DFT results

BaCaRh6Ge4 (space group P6/mmm) by DFT-HSE06 => max. Γ phonon freq. (computed cell) 305.9 1/cm
Ge3S2Se (space group P21/m) by DFT (LDA) (remark: doubtful: it relaxed to a cell whose proportions differ from the given one's by over 8%) => computed maximum bandgap in the neighbourhood of the Fermi energy 0.278 eV, computed electronic gap between occupied and empty levels 0.278 eV
Mg4TiSiO8 (space group C2/m) by DFT-HSE06 => computed maximum bandgap in the neighbourhood of the Fermi energy 4.518 eV, computed electronic gap between occupied and empty levels 4.518 eV
MgBeZn2O4 (space group I-42m), (100) surface, 4.4 Å film by DFT-r2SCAN => surface energy 2.91 J/m²
InGaAlP3 (space group Cmc2_1) by HISS => computed min. direct gap 2.580 eV, directional harmonic mean hole mass ⟨1/mh*⟩⁻¹ 0.338 m0
Cd4ZnSeTe4 (space group Cm) by DFT-HSE06 => atomic volume 32.6 Å3/atom
Cs2AgFeCl6 double perovskite, (110) surface, 10.7 Å film by r²SCAN+rVV10 (remark: not the ground state) => maximum local spin moment 4.021 Bohr magnetons
TaMn2Ge (space group Fm-3m), (110) surface, 8.3 Å film by PBEsol+DMFT => max. long-lived d moment (PM state) 2.961 Bohr magnetons, instantaneous d-shell moment (maximum over sites) 3.267 Bohr magnetons
TiIrP (space group Pnma) by HSEsol => D(E) averaged from about 0.4 eV below to about 0.4 eV above EF 0.194 states/eV per atom
HgZn4STe4 (space group R3m), (11-20) surface, 6.4 Å film by DFT-r2SCAN => ionization potential 5.53 eV
ScHf2N3 (space group P-3m1), V substituting for Hf, 1 in 8 by DFT-HSE06 => D(E) averaged from about 0.4 eV below to about 0.4 eV above EF 0.193 states/eV per atom, degree of spin polarisation around EF -2.14 %, net μ_spin per cell 2.457 Bohr magnetons, maximum local spin moment 2.126 Bohr magnetons
CaRuRhC2 (space group I-4m2), (100) surface, 3.7 Å film by SOGGA => D(E) averaged from about 0.2 eV below to about 0.2 eV above EF 0.334 states/eV per atom
ScTi3Fe8 (space group R3m), Mo substituting for Fe (site 1 of 4), 1 in 24 by DFT-r2SCAN (remark: doubtful) => unit cell dimension a 4.879 Å, c 24.02 Å, mean distance between the dopant and its 6 nearest neighbours 2.504 Å, volume change per atom 1.042 %
PtNi2B (space group Cmcm), (001) surface, 10.5 Å film by DFT-HSE06 (remark: doubtful: it includes the strain energy of another functional's geometry) => surface energy 1.88 J/m²
In4N2PAs (space group P1) by PET-MAD-S 1.6 (machine-learned potential) => atomic volume 20.9 Å3/atom
Sc2GeN (space group P6_3/mmc), (11-20) surface, 8.0 Å film by optPBE-vdW => D(E) averaged from about 0.2 eV below to about 0.2 eV above EF 0.659 states/eV per atom